Computed values

Task: estimate the r2SCAN+U result for TlMnCl3 (Pnma).
Answer: atomic volume 25.3 A^3/atom

Q: What does r2SCAN+rVV10 give for RbAu2Br7 (C2/c)?
A: The atomic volume is 32.1 A^3/atom.

Task: estimate the r2SCAN+rVV10 result for Ag$_{2}$WO$_{4}$ (silver tungstate) (Pbam).
Answer: atomic volume 12.8 A^3/atom

Q: What does PBE give for CuBS2 (I-42d)?
A: The atomic volume is 14.3 A^3/atom.

Task: estimate the r2SCAN result for TiNi4Cd (F-43m).
Answer: atomic volume 12.6 A^3/atom

Task: estimate the r2SCAN result for PaZrIr$_{6}$ (P4/mmm).
Answer: atomic volume 16.1 A^3/atom

Q: What does r2SCAN give for Hf$_{2}$Mn$_{3}$Al (P6$_{3}$/mmc)?
A: The atomic volume is 16.2 A^3/atom.

Q: What does PBE give for cryolite-type Na$_{3}$GdCl$_{6}$?
A: The atomic volume is 26.7 A^3/atom.

Q: What does r2SCAN+U give for K$_{3}$Mg$_{2}$Ti$_{2}$F$_{13}$ (Immm)?
A: The atomic volume is 14.4 A^3/atom.

Q: What does r2SCAN+rVV10 give for RbPaSe$_{3}$ (P6$_{3}$cm) (non-spin-polarized)?
A: The atomic volume is 34.1 A^3/atom.

Q: What does r2SCAN give for Ba3Ag3Sb2As (R32)?
A: The atomic volume is 30.7 A^3/atom.

Task: estimate the r2SCAN result for K2CuP (Cmcm).
Answer: atomic volume 26.0 A^3/atom